Compound & Space group & Theory & Incompressibility [GPa] \\
\hline
SnTi₃Pb₂SrBa₅O₁₈ & No. 1 & DFT-r2SCAN & 122 \\
InNaRb₂As₂ & No. 72 & r2SCAN+rVV10 & 24 \\
GaP₂O₂N₃ & No. 55 & DFT-r2SCAN & 220 \\
Ga₂Cs₂Te₅ & No. 15 & DFT-PBEsol & 12 \\
Pd₂BaP₂ & No. 123 & DFT-r2SCAN & 67 \\
Sr₅O₄ & No. 129 & r2SCAN+rVV10 & 61 \\
Ti3Au2C2 & R-3m & DFT-PBEsol & 186 \\
InSc₂O & No. 63 & DFT-r2SCAN & 99 \\
Sr₂NF & No. 166 & DFT-r2SCAN & 61 \\
CdHg₃Ta₁₈Ti₂ & No. 99 & DFT-r2SCAN & 159 \\
Sn₃Pt₂Zr & No. 224 & r2SCAN+rVV10 & 133 \\
NaSiTe2 & P-1 & r2SCAN+rVV10 & 16 \\
BiYCs₂S₄ & No. 13 & r2SCAN+rVV10 & 45 \\
NiSiF₆ & No. 148 & r2SCAN+U+rVV10 & 53 \\
Cd5Te4Se & P3m1 & r2SCAN+rVV10 & 44 \\
Hf₂CO₂ & No. 164 & r2SCAN+rVV10 & 250 \\
B₂CS & No. 26 & DFT-r2SCAN & 216 \\
WLi₂SiN₄ & No. 121 & r2SCAN+rVV10 & 124 \\
ZnMgAs₄ & No. 22 & DFT-r2SCAN & 48 \\
CaSi₄O₉ & No. 150 & DFT-r2SCAN & 117 \\
Hf₃N₂ & No. 71 & DFT-r2SCAN & 215 \\
Y2Tc3Ir & P63/mmc & DFT-PBEsol & 192 \\
AlGa₂P₃ & No. 156 & DFT-r2SCAN & 89 \\
FePt2Zn & I4/mmm & DFT-r2SCAN & 211 \\
K3NaNi4Si4O14 & P312 & r2SCAN+U & 139 \\
Mg₁₀Sb₂Te₇ & No. 5 & r2SCAN+rVV10 & 38 \\
Al₃AgAs₂Te₂ & No. 115 & r2SCAN+rVV10 & 62 \\
V2S3 & P21/m & DFT-r2SCAN & 74 \\
TiGdRbO₄ & No. 113 & DFT-r2SCAN & 84 \\
Zn₂TlLiS₄ & No. 121 & r2SCAN+rVV10 & 58 \\
SnSi₇ & No. 121 & r2SCAN+rVV10 & 89 \\
ZrV4O12 & R-3 & r2SCAN+U & 33 \\